Calculated properties

| Compound | Theory | Remark | Result |
|---|---|---|---|
| substitutional niobium on the molybdenum sublattice of an unsupported 2H-MoS2 monolayer at 2% tensile biaxial strain | HSE | not checked against measurements | charge-neutral formation energy with respect to bcc niobium and bcc molybdenum -0.64 eV |
| Y_W with an adjacent S vacancy in freestanding single-layer 2H-WS2 | r2SCAN+rVV10 | a lower bound, as the guest's own compounds aren't counted; not checked against measurements | neutral-state formation energy at W-rich chemical potentials, with hexagonal close-packed yttrium as the Y source 1.86 eV; neutral-state formation energy at S-rich chemical potentials, with hexagonal close-packed yttrium as the Y source 0.59 eV |